First-principles data

According to r2SCAN, Cu₂V₃N (P4₁32) has an optical dielectric constant (real part, 633 nm) of -1.3 and an imaginary dielectric function ε2(633 nm) of 30.
At the r2SCAN level, Zr4AgZn5 (P4/mmm) shows an optical dielectric constant (real part, 633 nm) of 2.9 and an imaginary dielectric function ε2(633 nm) of 22.